First-principles data

KIn₂PTe₂(001) in #115; r²SCAN+rVV10; surface energy: 0.35 J m-2
Mg₄Ti₃TaN₈ in #166; r2SCAN; modulus of rigidity: 171 GPa; E: 408 GPa
SmPd₄Au₄ in #139; r2SCAN (remark: 4f moments left out); net magnetization: 0.00 μ_B/atom
Ni₄Bi₃ in #63; r²SCAN+rVV10; net magnetization: 0.00 μ_B/atom
antiperovskite Mg₃SbN; r2SCAN; volumetric mass density: 4.23 g/cm^3; decomposition energy ΔE_d (compound minus competing phases): -37 meV per atom; cohesive energy: 3.25 eV per atom
Ba₃Sc₂S₆ in #167; r2SCAN; net magnetization: 0.00 μ_B/atom
YbHg₂ in #191; PBEsol; volumetric mass density: 13.58 g/cm^3; density of states at the Fermi energy: 0.75 per eV per atom
RbBiO₃(100) in #221; r2SCAN; surface energy: 0.65 J m-2